1. Ti2CN (I41/amd), O trapped at a vacancy of Ti, O next to 5 Ti, host C displaced off the lattice sites: r2SCAN vibrational energy ħω of O in the fixed host (lowest of three modes) 48 meV, vibrational energy ħω of O in the fixed host (middle of three modes) 48 meV, vibrational energy ħω of O in the fixed host (highest of three modes) 52 meV
2. TiTaN2 (I41/amd), interstitial O, most stable site, O next to 2 Ti and 2 Ta and 4 N: r2SCAN (remark: the real crystal is probably full of vacancies, unlike this ideal one) vibrational energy ħω of O in the fixed host (lowest of three modes) 80 meV, vibrational energy ħω of O in the fixed host (middle of three modes) 84 meV, vibrational energy ħω of O in the fixed host (highest of three modes) 86 meV
3. ZrB2 (P6/mmm), oxygen in an interstitial position, most stable site, O next to 2 B: r2SCAN vibrational energy ħω of O in the fixed host (lowest of three modes) 65 meV, vibrational energy ħω of O in the fixed host (middle of three modes) 73 meV, vibrational energy ħω of O in the fixed host (highest of three modes) 115 meV
4. Mo2C (Pbcn), interstitial O, another low site, O next to 4 Mo and 3 C, 1.54 Å from the nearest ideal Mo site: r2SCAN vibrational energy ħω of O in the fixed host (lowest of three modes) 64 meV, vibrational energy ħω of O in the fixed host (middle of three modes) 73 meV, vibrational energy ħω of O in the fixed host (highest of three modes) 98 meV